DFT results

- InTi2P3O12 (R-3c, no. 167): HSE06 cell volume per atom 13.2 Å³ per atom
- Cs2CdSiO4 (I-4): HSE06 computed band gap Eg 4.56 eV
- GaPdF7 (C2/c, no. 15): r2SCAN+rVV10 density 4.62 g/cc, ΔE vs. competing phases 32 meV atom⁻¹, cohesive energy 3.57 eV per atom
- pyrochlore La2Hf2O7 (Fd-3m), (111) surface: r²SCAN (remark: may be polar) surface energy per unit area 1.57 J m⁻²
- TaIn6Ni12Te12 (P-1, no. 2): HSE06 computed band gap Eg 0.00 eV
- W2RbO4F5 (P2/c, no. 13): DD-RSH-CAM computed fundamental gap at the DD-RSH-CAM level 6.75 eV
- CuIrNi6 (P4/nmm, no. 129): r²SCAN E_f 0.03 eV per atom
- CuGe6Te7 (R-3, no. 148): r2SCAN+rVV10 E_f -0.04 eV per atom
- Y3C4I2 (C2): rev-vdW-DF2 total magnetic moment per atom 0.00 μB per atom
- HfPtO4 (Cmmm, no. 65): HSE06 computed direct gap Eg^dir 2.22 eV
- zinc-blende BeS (F-43m), P on S's site: r2SCAN, against HSE06's band edges acceptor transition level relative to the valence band maximum 1.61 eV, depth ΔE of the deepest defect level from the closer of Ec and Ev 1.61 eV, photon energy at the acceptor emission maximum 1.95 eV, classical carrier capture barrier ΔEb 1.76 eV
- lutetium pyrogermanate (C2/m, no. 12): r2SCAN+U E_f -2.90 eV per atom
- Al2InSb3 (P3m1, no. 156): r2SCAN+rVV10 density 4.78 g/cc, cohesive energy 3.30 eV per atom
- La11ScZn12Si12 (R32): r²SCAN (remark: the magnetic order is undecided) largest atom-resolved magnetic moment 0.12 Bohr magnetons, net magnetization 0.04 T, absolute spin polarisation at the Fermi level 9 %
- ZrY4N5 (I4/m, no. 87): r²SCAN shear modulus 139 GPa, modulus of elasticity 334 GPa
- SnCr8Pb7O32 (P1, no. 1): r²SCAN cell volume per atom 14.7 Å³ per atom
- Pd7Nb3Te2 (Immm, no. 71): GGA-PBEsol shear modulus 40 GPa, modulus of elasticity 98 GPa
- ytterbium trialuminide (P63/mmc, no. 194): r²SCAN total magnetic moment per atom 0.00 μB per atom
- magnesium oxide (P63/mmc, no. 194): RPA on RPBE's orbitals, for r2SCAN's lowest face surface formation energy calculated within the random-phase approximation (RPA) 1.56 J m⁻²
- AuBa3I5 (Pnma, no. 62): r2SCAN+rVV10 E_f -1.83 eV per atom
- Tl3ZnCl5 (I4/mcm): r2SCAN+rVV10 density 5.81 g/cc, ΔE vs. competing phases -9 meV atom⁻¹, cohesive energy 3.02 eV per atom
- WNa5SbSe8 (Pnc2, no. 30): r2SCAN+rVV10 total magnetic moment per atom 0.00 μB per atom
- Li11AuMo6O24 (P1): HSE06 cell volume per atom 14.1 Å³ per atom
- BeCu2SiSe2S2 (Pc, no. 7): r²SCAN r2SCAN-calculated ε_inf 7.04